Simulation summary

crystal; symmetry; case; functional; remark; principal ¹⁷⁷Hf hyperfine value (smallest in size) [MHz]; principal ¹⁷⁷Hf hyperfine value (middle in size) [MHz]; principal ¹⁷⁷Hf hyperfine value (largest in size) [MHz]
polar orthorhombic HfO₂; Pca2₁; substitutional tantalum on the hafnium site adjacent to substitutional scandium on the hafnium site, charge -1, spin 1/2, about C1 symmetry, nucleus: Hf with 7 O at 2.04 to 2.23 Å, 3.45 Å from the atom with the most spin; HSE06 hybrid DFT; "hardly checked against measurements for such a metal; the electron may be partly the host's own; the isotropic part lacks core polarization"; 16.9; 17.8; 18.2